G₀W₀@r2SCAN run on Cl2MgO8 in P21/c, #14 finished: offset of the lowest direct bandgap above the fundamental bandgap in one-shot GW before excitonic corrections = 0.02 eV
G₀W₀@r2SCAN run on Li2O4Te in P21/c, #14 finished: offset of the lowest direct bandgap above the fundamental bandgap in one-shot GW before excitonic corrections = 0.16 eV
G₀W₀@r2SCAN run on GeLi2Se4Zn in Pc, #7 finished: offset of the lowest direct bandgap above the fundamental bandgap in one-shot GW before excitonic corrections = 0.05 eV
G₀W₀@r2SCAN run on Rb3ThF7 in Cm finished: offset of the lowest direct bandgap above the fundamental bandgap in one-shot GW before excitonic corrections = 0.02 eV
G₀W₀@r2SCAN run on Sr6Y2Al4O15 in C2 finished: offset of the lowest direct bandgap above the fundamental bandgap in one-shot GW before excitonic corrections = 0.16 eV
G₀W₀@r2SCAN run on InN2Sc in Pmc21, #26 finished: offset of the lowest direct bandgap above the fundamental bandgap in one-shot GW before excitonic corrections = 0.40 eV
G₀W₀@r2SCAN run on beta-NaFeO2-type GeN2Zn finished: offset of the lowest direct bandgap above the fundamental bandgap in one-shot GW before excitonic corrections = 0.00 eV
G₀W₀@r2SCAN run on O4PtSn in I41md, #109 finished: offset of the lowest direct bandgap above the fundamental bandgap in one-shot GW before excitonic corrections = 0.04 eV
G₀W₀@r2SCAN run on AlN2Sc in Pmc21, #26 finished: offset of the lowest direct bandgap above the fundamental bandgap in one-shot GW before excitonic corrections = 0.08 eV
G₀W₀@r2SCAN run on wurtzite-derived N3PZn2 finished: offset of the lowest direct bandgap above the fundamental bandgap in one-shot GW before excitonic corrections = 0.82 eV
G₀W₀@r2SCAN run on BNaS2 in R-3c, #167 finished: offset of the lowest direct bandgap above the fundamental bandgap in one-shot GW before excitonic corrections = 0.02 eV
G₀W₀@r2SCAN run on CaO8Te3 in C2/c, #15 finished: offset of the lowest direct bandgap above the fundamental bandgap in one-shot GW before excitonic corrections = 0.08 eV
G₀W₀@r2SCAN run on O4SrTe in P21/c, #14 finished: offset of the lowest direct bandgap above the fundamental bandgap in one-shot GW before excitonic corrections = 0.01 eV
G₀W₀@r2SCAN run on BaBS3 in P1 finished: offset of the lowest direct bandgap above the fundamental bandgap in one-shot GW before excitonic corrections = 0.03 eV
G₀W₀@r2SCAN run on GeO8Ti3 in Immm, #71 finished: offset of the lowest direct bandgap above the fundamental bandgap in one-shot GW before excitonic corrections = 0.00 eV
G₀W₀@r2SCAN run on K3LaO9Te2 in P63/mmc, #194 finished: offset of the lowest direct bandgap above the fundamental bandgap in one-shot GW before excitonic corrections = 0.00 eV
G₀W₀@r2SCAN run on Rb3Se5 in P1, #1 finished: offset of the lowest direct bandgap above the fundamental bandgap in one-shot GW before excitonic corrections = 0.03 eV
G₀W₀@r2SCAN run on BaO6TeZr in P-31c, #163 finished: offset of the lowest direct bandgap above the fundamental bandgap in one-shot GW before excitonic corrections = 0.00 eV
G₀W₀@r2SCAN run on O3TiTl2 in Pnma, #62 finished: offset of the lowest direct bandgap above the fundamental bandgap in one-shot GW before excitonic corrections = 0.00 eV
G₀W₀@r2SCAN run on AlCdSbSe in R3m, #160 finished: offset of the lowest direct bandgap above the fundamental bandgap in one-shot GW before excitonic corrections = 0.00 eV
G₀W₀@r2SCAN run on CaO4Sc2 in Pnma, #62 finished: offset of the lowest direct bandgap above the fundamental bandgap in one-shot GW before excitonic corrections = 0.00 eV
G₀W₀@r2SCAN run on BO6Sc3 in Pnma, #62 finished: offset of the lowest direct bandgap above the fundamental bandgap in one-shot GW before excitonic corrections = 0.20 eV
G₀W₀@r2SCAN run on CaTi2O5 in Cmcm finished: offset of the lowest direct bandgap above the fundamental bandgap in one-shot GW before excitonic corrections = 0.07 eV
G₀W₀@r2SCAN run on chalcopyrite GaLiTe2 finished: offset of the lowest direct bandgap above the fundamental bandgap in one-shot GW before excitonic corrections = 0.00 eV